Within DFT-PBEsol, Ti$_{3}$PdZn$_{2}$ (P4mm, tetragonal) is found to have a crystal density of 6.98 g/cc, an energy above the convex hull of competing phases of 14 meV/atom and a DOS at the Fermi level of 0.73 per eV per atom.